Calculated properties

formula & symmetry & case & measured & theory & remark & result \\
\hline
AsPN2Br4 & Cm & - & - & PBE+D3(BJ) & - & volume per atom 28.3 A^3/atom \\
ordered Mg0.2Zn0.8O & R-3m & -1% biaxial strain in the (0001) plane & - & r2SCAN & - & unit-cell parameter a 2.984 Å; lattice constant c 37.15 Å; density 6.360 g cm⁻³; nearest-neighbor distance averaged over all atoms 2.116 Å; min. Zn–1NN distance 2.127 Å; distance from zinc to the furthest atom in its first coordination sphere 2.137 Å \\
wurtzite BeTe & - & +1.5% uniaxial strain along [11-20] & - & GFN1-xTB (tight binding) & - & strain energy E_s 2.249 meV/atom; uniaxial stress σ (positive in tension) 2.236 GPa \\
MgNiFe4O8 & R3m & -0.8% biaxial strain in the (0001) plane & - & r2SCAN & not the ground state & unit-cell parameter a 5.924 Å; lattice constant c 14.61 Å; density 4.875 g cm⁻³; nearest-neighbor distance averaged over all atoms 1.949 Å; min. O–1NN distance 1.904 Å; distance from oxygen to the furthest atom in its first coordination sphere 2.075 Å \\
BaCO3 & R32 & - & - & PBE+D3 & doubtful: it includes the strain energy of another functional's geometry & energy relative to the P63/mmc phase -37.68 meV/atom \\
beta-GaN & - & - & static permittivity = 9.3 (zincblende) & PBE & - & ε(0) 11.0 \\
ordered SnS0.5Se0.5 & R-3m & - & - & PBEsol & - & unit-cell parameter a 4.136 Å; lattice constant c 40.46 Å; density 5.793 g cm⁻³; nearest-neighbor distance averaged over all atoms 2.913 Å \\
In2GaSb2As & Imm2 & - & - & PBE+D4 & doubtful: it includes the strain energy of another functional's geometry & E_f -0.06 eV per atom \\